Simulation summary

BEEF-vdW run on Sc3Ru2Co (Cmmm) finished: density of electronic states g(E) within roughly 0.2 eV on either side of the Fermi level = 0.703 states/eV per atom
DFT (r2SCAN) run on intermetallic Mn₃Co(110) surface (Fm3̄m, no. 225), 6.0 Å slab finished: net magnetic moment μ = 3.34 μB per atom
DFT-PBEsol run on CdSiSb₂, (110)-cut slab, with a thickness of about 9 Å, orientation given in the ordered crystal's own axes finished: ionization potential (IP) = 4.67 eV
hybrid DFT (HSE06) run on ordered ZnTe₀.₇₅S₀.₂₅ (P4̄3m, no. 215) (remark: doubtful: it includes the strain energy of another functional's geometry) finished: E_mix (ref. ZnS and ZnTe, both F4̄3m) = 43.88 meV atom⁻¹
DFT (r2SCAN) run on intermetallic CaNi₄Au₈ (C2/m, no. 12), Ca(Ni)⁰, 26 atoms/cell finished: average outward breathing displacement of the defect's nearest neighbours = 0.113 Å, max. displacement of host atoms = 0.149 Å
r2SCAN+SOC run on ordered AlAs₀.₅Sb₀.₅ (R3̄m, no. 166), Hᵢ⁰, 28 atoms/cell finished: density of electronic states g(E) within roughly 0.4 eV on either side of the Fermi level = 0.313 states/eV per atom
hybrid DFT (HSE06) run on Na₂MnSiSe₄ (P4̄, no. 81), V(Na)⁰ (site 1 of 3), 32 atoms/cell finished: calculated max. energy gap near EF = 2.640 eV, calculated electronic gap between occupied and empty levels = 0.000 eV, net magnetic moment of the simulation cell (spin only) = 1 μ_B, largest on-site spin moment = 4.487 μ_B
r2SCAN+D3(BJ) run on SbAsSe₄ (Cm, no. 8) finished: average electron effective mass = 0.30 m₀